DFT results

| compound | symmetry | theory | logarithmic derivative of the magnetic moment with respect to volume | B [GPa] |
|---|---|---|---|---|
| Sc₅MgCo₄ | P4/mmm | DFT-r2SCAN | 1.60 | 77.9 |
| Ni6CuSb | P-6m2 | DFT-r2SCAN | 2.80 | 189 |
| HfNbCr | Imma | DFT-r2SCAN | 2.29 | 125 |
| CeGaO₃ | Pnma | r2SCAN+U | 0.05 | 182 |